First-principles data

Formula; System; Method; Remark; log10 of the uptake rate on TiN(100) over that on SiO2 at 150 °C; log10 of the uptake rate on TiN(100) over that on SiO2 at 250 °C
bare TiN(100) versus amorphous SiO2 with 4.1 OH per nm²; "initial uptake of bis(tert-butylimido)bis(dimethylamido)molybdenum after the inhibitor 3-hexyne (100 Pa; a full layer wherever it stays), precursor at 10 Pa"; transition-state theory on optB88-vdW//r²SCAN+rVV10 (no better than guessing on published processes); "r2SCAN+rVV10 missed its lab check on sticking probabilities; first steps on ideal surfaces, not a film's selectivity; one patch of a glass that a learned potential made; the slab has a lower form; this approach missed its lab check on selectivity; uptake on SiO2 may be too high; uptake on TiN(100) is rough"; -27.7; -25.1